r²SCAN+U gives double perovskite Bi2NiMnO6 (P21/c, monoclinic) a bulk modulus of 142 GPa.
r2SCAN predicts that Hf6MnAu2 (Pmc21) has a theoretical band gap of 0.00 eV.
HSE06 gives Cs8OCl3F3 (R-3m) a theoretical band gap of 3.00 eV.
r2SCAN predicts that the 237Np Mössbauer spectrum of Tl2GaNp3O12 (P-1) has a mean isomer shift against NpAl2 of -66 mm/s.
r2SCAN gives MgNi2Ga2 (P4/mbm, tetragonal) a field gradient Vzz (Mg) of 0.56 ×10²¹ V/m², a field gradient's asymmetry (Mg) of 0.00, a quadrupole coupling size (Mg) of 2.72 MHz, a highest NQR line (Mg) of 0.815 MHz, a field gradient Vzz (Ni) of -2.81 ×10²¹ V/m² and a field gradient's asymmetry (Ni) of 0.60.
r2SCAN predicts that La3RhC4 (C2/m, monoclinic) has a nearest neighbours (C–C) of 1.32 Å, a nearest neighbours (Rh–C) of 1.98 Å and a nearest neighbours (La–C) of 2.58 Å.
HSE06 gives Sm2Hf2O5S2 (I4/mmm, tetragonal) (remark: 4f levels left out) a theoretical least direct gap of 3.41 eV, a theoretical band gap with spin-orbit coupling of 3.33 eV and a theoretical least direct gap with spin-orbit coupling of 3.33 eV.
r2SCAN gives CaGaGe (P63/mmc, hexagonal) (remark: metallic, and in good metals electrons carry most of the heat) an electronic thermal conductivity by Wiedemann Franz at 300 K of 6.6 W/(m K), a bulk over shear modulus of 1.41, a longitudinal sound speed of 4.83 km/s, a transverse sound speed of 2.91 km/s, a mean sound speed of 3.22 km/s, a Debye temperature of 341 K and a minimum lattice thermal conductivity of 0.75 W/(m K).